Simulation summary

MgCuO2 [P4/mmm, No. 123]
functional: OFR2
near-Fermi-level density of states (DOS, window half-width ≈ 0.2 eV): 0.173 states/eV per atom
mean Fermi velocity ⟨v_F⟩: 6.577 10⁵ m/s

NaAg4Cl5 [I4/mmm, No. 139]
functional: AM05
remark: doubtful: it includes the strain energy of another functional's geometry
heat of formation: -0.6 eV per atom

NbPdAl [I4mm, No. 107]
functional: AM05
heat of formation: -0.6 eV per atom

Na2TaBiO6 [R3], at 8 GPa
functional: r2SCAN
softest optical mode frequency at q = 0 (negative if unstable): 75.27 cm-1
mean electronic dielectric constant ε_∞: 4.828
direction-averaged n(0): 2.197
birefringence n_∥ − n_⊥ relative to the optic axis: 0.013